Crystal, Symmetry, System, Theory, Remark, Result
scandium aluminum oxide ScAlO3, -, "(010)-oriented film, about 8 Å thick (on the ordered crystal's own axes), with In for the outermost Sc", SOGGA, -, calculated lowest direct band-gap energy E_dir 1.693 eV
lithium cerium bismuth arsenide Li6Ce2Bi3As, No. 8, -, DFT (PBEsol), -, mean interatomic distance between arsenic and its 10 nearest neighbouring atoms 2.969 angstrom; mean interatomic distance between bismuth and its 10 nearest neighbouring atoms 3.037 angstrom
potassium barium antimonide KBaSb, No. 216, "(110)-oriented surface, 14.4 Å film", DFT (r2SCAN), -, calculated E_g 1.11 eV
TlFeBr3, Pnma, "(010) surface, 7.6 Å film", TM, -, ionization potential 4.90 eV
hafnium zirconium titanium nitride Hf2Zr3TiN6, No. 12, "vanadium at the Hf position, 1 in 6", hybrid DFT (HSE06), "doubtful: the cells may be in different spin or electronic states, so their differences needn't come from the stated change", DOS within ~0.4 eV of E_F 0.253 states/eV per atom
PtPd2Cu9, P4/mmm, "neutral Cu vacancy (site 4 of 4), 48-atom cell, from the pure elements", SevenNet-0 (machine-learned potential), -, energy of formation 0.98 eV
Mn-Fe-Pt-Ni compound Mn3Fe3Pt2Ni2, No. 99, -, DFT (PBEsol), -, DOS within ~0.4 eV of E_F 0.979 states/eV per atom; spin polarization near E_F -7.54 %; maximum site-projected spin moment 3.510 μB
BaZnCr2O8, R-3, "neutral Ba vacancy, 48-atom cell", r²SCANh, -, calculated widest DOS gap near the Fermi level E_F 3.031 eV; calculated highest occupied to lowest unoccupied eigenvalue gap 0.036 eV; net μ_spin per cell 2 μB; maximum site-projected spin moment 0.160 μB